Compound; Symmetry; Method; Remark; Calculated bandgap [eV]
KRb4H5; Immm; HSE06; -; 3.97
ZnHg2Tl3F9; P-3m1; r2SCAN; -; 2.80
IrRhSc2; Fm-3m; r2SCAN; -; 0.00
RuZn2Cl8; P-1; r2SCAN+rVV10; -; 0.52
Zr7O8N4; P-1; GW (G0W0 from r2SCAN); -; 4.09
BeZnS2; Cm; HSE06; -; 4.48
C7H13EuN2O12; P-1; HSE06; -; 2.96
Ni2CuK3F9; C2/m; r2SCAN+U; -; 2.17
NiMnSe2; P-3m1; HSE06; -; 1.30
Cl2AsF6; C2/m; HSE06; -; 1.59
CuKSeBr6; C2; HSE06; -; 1.88
Cs3SnSb3; Cm; HSE06; -; 0.22
RhPt2Sb; P4/mmm; r2SCAN; -; 0.00
NpTlNa2Br8; P2/m; HSE06; -; 0.50
InAu5Cu4; P4/mmm; HSE06; -; 0.00
MnAgCsBr4; P2_1/m; HSE06; -; 3.83
CuY2; C2/m; r2SCAN; -; 0.00
Zr2CrNa3S6; C2/m; HSE06; -; 0.00
Sr3BaSi2; Pmc2_1; HSE06; -; 0.54
TeF4; P212121; r2SCAN+rVV10; -; 5.29
Cs3CoI5; Pnma; HSE06; -; 3.28
Ag2TeO4; Pbam; HSE06; -; 0.92
FeBa3S5; Pnma; HSE06; -; 0.00
Na3FeB4O9; P21/m; r2SCAN+U; -; 3.37
PaMn2Tl3Te6; C2/m; HSE06; -; 1.21
BaSr7Fe8O24; Pm-3m; HSE06; -; 0.00
TlKS; P2_1/m; r2SCAN+rVV10; -; 1.84
PtLaBaTe3; Cmcm; r2SCAN+rVV10; -; 0.00
CeRbCl5; C2/c; r2SCAN+rVV10; -; 1.69
CrPO4F; C2/c; HSE06; -; 1.34
CuCsS; Pnma; HSE06; -; 2.54
Sm3SbO7; Cmcm; HSE06; 4f levels left out; 4.55